HSE06 on r2SCAN geometries run on reduced-density amorphous InGaZnO₄ (ρ = 5.53 g cm⁻³), In atom (bonded to 4 O; 3.47 Å from the defect) at an O vacancy holding one H (charge +1; as H on metal; the missing O was bonded to 1 In, 1 Ga and 1 Zn; nearest metals Zn at 1.9 Å, In at 2.1 Å, Ga at 2.7 Å, Zn at 3.4 Å and Zn at 3.4 Å) (remark: such values missed their lab check, which had only other elements; a learned potential made the glass; includes a lasting rearrangement of the glass) finished: quadrupole coupling constant C_Q of ¹¹⁵In = 315 MHz